adsorbed CH3CCH on Si-terminated Mo5Si3(110) by RPBE//rev-vdW-DF2 (remark: the same calculation in rev-vdW-DF2 missed its lab check on binding energies) => adsorption free energy in the harmonic approximation at 200 °C and 10 Pa -0.43 eV, adsorption free energy in the harmonic approximation at 300 °C and 10 Pa -0.15 eV, adsorption free energy in the harmonic approximation at 400 °C and 10 Pa 0.12 eV
SiO on the (211) surface of iridium by r2SCAN+rVV10//rev-vdW-DF2 (remark: the same calculation in rev-vdW-DF2 missed its lab check on binding energies) => adsorption free energy in the harmonic approximation at 200 °C and 10 Pa -3.45 eV, adsorption free energy in the harmonic approximation at 300 °C and 10 Pa -3.19 eV, adsorption free energy in the harmonic approximation at 400 °C and 10 Pa -2.94 eV